Computed values

PBE gives monoclinic KSbS$_{2}$ (space group C2/c, monoclinic) a volume of 31.2 Å³ per atom.

PBE predicts that hexagonal Ag$_{2}$GaSn (space group P$\bar{6}$m2, hexagonal) has a calculated band gap of 0.00 eV.

PBE predicts that Ni4Pt2GeSi5 (space group Pm) has a density of states within about 0.4 eV of the Fermi level of 0.288 states/eV per atom and an energy of mixing from Ni6GeSi5 and Pt6GeSi5 in the Pm structure of 21.66 meV/atom.

HSE06@PBE predicts that scheelite-type NaReO$_{4}$ (001) (11.5 Å slab) has an ionization potential of 9.22 eV.

PBE predicts that cubic B$_{4}$SbP$_{3}$ (space group P$\bar{4}$3m, cubic) has a calculated band gap of 0.97 eV.

r²SCAN0 predicts that Se substituting for P in Al4PAs3 (space group R3m) (1 in 4) has a calculated widest gap near the Fermi level of 1.919 eV and a calculated gap between filled and empty levels of 0.000 eV.

PBEsol gives the (11-20) surface of CSi3 (space group R3m) (8.2 Å film) a calculated band gap of 0.00 eV.

PBE predicts that a (110) slab of TiN (roughly 9 Å in thickness, outermost Ti sites occupied by Ta) has a density of states within about 0.2 eV of the Fermi level of 0.478 states/eV per atom, a spin polarisation near the Fermi level of 5.12 % and a largest spin moment on one atom of 0.126 μB.